Calculated properties

bare Ru(0001) versus β-Si3N4(0001) with 6.0 OH and 6.0 NH per nm², initial uptake of tricarbonyl(1,3-cyclohexadiene)ruthenium with no inhibitor, precursor at 10 Pa by transition-state theory on rev-vdW-DF2//r2SCAN+rVV10 (no better than guessing on published processes) (remark: this method missed its lab check on sticking probabilities; first steps on ideal surfaces, not a film's selectivity; the limits are for a further step that takes 1 s or no time; the slab has a lower form; this approach missed its lab check on selectivity; uptake on Ru(0001) may be too high) => lower limit of log10 of the uptake rate on Ru(0001) over that on hydroxylated Si3N4 (150 °C) 13.9, lower limit of log10 of the uptake rate on Ru(0001) over that on hydroxylated Si3N4 (250 °C) 12.2, lower limit of log10 of the uptake rate on Ru(0001) over that on hydroxylated Si3N4 (350 °C) 11.0, upper limit of log10 of the uptake rate on Ru(0001) over that on hydroxylated Si3N4 (150 °C) 17.8, upper limit of log10 of the uptake rate on Ru(0001) over that on hydroxylated Si3N4 (250 °C) 15.3, upper limit of log10 of the uptake rate on Ru(0001) over that on hydroxylated Si3N4 (350 °C) 13.6